First-principles data

Compound & Space group & Theory & Remark & Maximum zone-center phonon frequency (no LO-TO splitting) [cm^-1] \\
\hline
InAlPAs & Pmm2 & PBEsol & without LO-TO splitting & 399 \\
GeBiSbS$_4$ & I$\bar{4}$m2, no. 119 & MACE-MPA-0 (machine-learned potential) & without LO-TO splitting & 237 \\